DFT-HSE06 predicts that a Sb-for-N substitution in wurtzite GaN (P6<sub>3</sub>mc) (charge +1, spin 1/2, about C1 symmetry, nucleus: Ga with 3 N at 1.89 to 1.91 Å and 1 Sb at 2.48 Å, 2.48 Å from the atom with the most spin) (remark: the isotropic part lacks core polarization) has a principal ⁶⁹Ga hyperfine value (smallest in size) of 24.6 MHz, a principal ⁶⁹Ga hyperfine value (middle in size) of -108 MHz and a principal ⁶⁹Ga hyperfine value (largest in size) of -109 MHz.